Calculated properties

| crystal | space group | case | method | result |
|---|---|---|---|---|
| CdZnC2O6 | R-3 | neutral Va(O), 40-atom cell, from the pure elements | r2SCAN | formation energy 4.55 eV |
| CuInTe2 | P-4m2 | sheet, 5 layers | PBE+D3(BJ) | average nearest-neighbor distance 2.798 angstrom; z_max − z_min of the atomic positions 27.34 angstrom; mean interlayer d-spacing 5.926 angstrom |